gaseous TeMe(vinyl)⁻ (doublet, in loosely held pieces, anion of: methyl(vinyl)tellurium) was studied in ωB97X-D3(BJ) (remark: the ion is at best metastable), where its d_min(Te–C) equals 2.097 Å.

gaseous Te(tBu)2⁻ (doublet, in loosely held pieces, anion of: bis(tert-butyl)tellurium) was studied in ωB97X-D3(BJ), where its d_min(Te–C) equals 2.183 Å.

Within ωB97X-D3(BJ), gaseous TeMe(CF3) (name: methyl(trifluoromethyl)tellurium) is found to have a minimum center–ligand bond length r(Te–C) of 2.124 Å, a longest Te–C distance from the central atom to a ligand of 2.151 Å and a ∠C–Te–C of 92 degrees.